Y2Ir2Al (Immm), (112) surface | r2SCAN meta-GGA | surface formation energy: 1.4 J m⁻²
ordered ZnTe0.0625S0.9375 (I-43m), (211) face | r2SCAN meta-GGA (remark: may be polar) | surface formation energy: 0.9 J m⁻²
Ca2Ir2Cd intermetallic (Immm), (001) face | r2SCAN meta-GGA | surface formation energy: 0.9 J m⁻²
ThMg2Si2 (P4/mmm), (111) surface | r2SCAN meta-GGA | surface formation energy: 1.1 J m⁻²
CsCl-type ZrOs, (211) face | r2SCAN meta-GGA | surface formation energy: 2.7 J m⁻²
Ba2CuO2Br (R-3m), (0001) surface | r²SCAN+rVV10 | surface formation energy: 0.6 J m⁻²